DFT results

## alpha-quartz SiO2 [P3_221], (0001) surface, t_film = 9.2 Å
HSE06@PBE results
computed energy gap: 5.50 eV
measured: bulk SiO2 (quartz, P3121): band gap = 9.0 eV (approximate)

## orthorhombic Zr2TiSnN4Cl4 [Fmm2], hafnium-for-zirconium substitution (HfZr), substituted fraction x = 1/6
r2SCAN+D3(BJ) results
remark: doubtful: it includes the strain energy of another functional's geometry
ΔE_sub: -0.12 eV

## rhombohedral InCu3O2 [R-3m], (0001) surface, t_film = 13.0 Å
WC results
CBM depth below vacuum: 3.95 eV

## orthorhombic PtSi [Pnma], (001) surface, t_film = 6.0 Å
PW91 results
N(E) within ~0.2 eV of EF: 0.534 states/eV per atom

## orthorhombic Li2VAlO4 [Pmmn], (100) surface, t_film = 4.0 Å
CHGNet 0.3.0 (machine-learned potential) results
specific surface energy: 0.40 J/m2

## Au3In, (100) film, thickness ≈ 7 Å
r²SCAN results
vacuum work function: 4.79 eV

## orthorhombic Al2GaAs3 [Imm2], (010) surface, t_film = 18.3 Å
r²SCAN results
specific surface energy: 0.89 J/m2

## rhombohedral NaMoO2 [R-3m], (11-20) surface, t_film = 5.6 Å
GGA-PBEsol results
CBM depth below vacuum: 2.00 eV